DFT results

Task: estimate the r2SCAN+SOC result for Y3In2Al [P4/mmm].
Answer: formation energy -0.6 eV per atom

Task: estimate the HSE06 result for FePtNi2 [P4/mmm].
Answer: formation energy -0.4 eV per atom

Q: What does LDA give for ZrTi2Pd [P4/mmm]?
A: The formation energy is -0.3 eV per atom.

Q: What does PET-MAD-S 1.6 (machine-learned potential) give for HfZrTa2Si2 [I4mm]?
A: The formation energy is -0.7 eV per atom.

Task: estimate the PBEsol result for In4Ga2NPSb4 [Pmm2].
Answer: formation energy 0.0 eV per atom

Task: estimate the PBEsol+D3(BJ) result for In4As3Bi [P-43m].
Answer: formation energy 0.0 eV per atom

Task: estimate the r2SCAN+SOC result for Ge3InGaTe6 [R3m] (remark: doubtful: it includes the strain energy of another functional's geometry).
Answer: formation energy -0.2 eV per atom

Task: estimate the optB86b-vdW result for TaNb [P21/m].
Answer: formation energy 0.0 eV per atom